HSE predicts that beta-gallium mononitride (temperature: 300, grain: 20) has a κ_L,c (300 K, BTE, HSE06) of 226.45 W m⁻¹ K⁻¹. Experimentally, GaN (P63mc) has a thermal conductivity of 2 W/(cm K) (single crystal, 1e+18 carriers per cm³, along c, 298 K, n-type, laser flash).

HSE predicts that BeGe4O9 (P21/m, No. 11) (temperature: 300) has a κ_L,c (300 K, BTE, HSE06) of 22.88 W m⁻¹ K⁻¹.

HSE predicts that RbVTeO6 (Ima2) (temperature: 300) has a κ_L,c (300 K, BTE, HSE06) of 1.49 W m⁻¹ K⁻¹.

HSE predicts that LiAg3Si2O6 (Pca21, No. 29) (temperature: 300) has a κ_L,c (300 K, BTE, HSE06) of 0.89 W m⁻¹ K⁻¹.

HSE gives Bi3CdGe3As5O24 (P3) (temperature: 300) a κ_L,c (300 K, BTE, HSE06) of 2.58 W m⁻¹ K⁻¹.

HSE gives TlSrHfTaO6 (P4/nmm, No. 129) (temperature: 300) a κ_L,c (300 K, BTE, HSE06) of 3.07 W m⁻¹ K⁻¹.

HSE gives Li2MgCrRe2B6P12 (Cm, No. 8) (temperature: 300) a κ_L,c (300 K, BTE, HSE06) of 2.85 W m⁻¹ K⁻¹.

HSE predicts that Cs3AlBi2 (C2/m, No. 12) (temperature: 300) has a κ_L,c (300 K, BTE, HSE06) of 0.15 W m⁻¹ K⁻¹.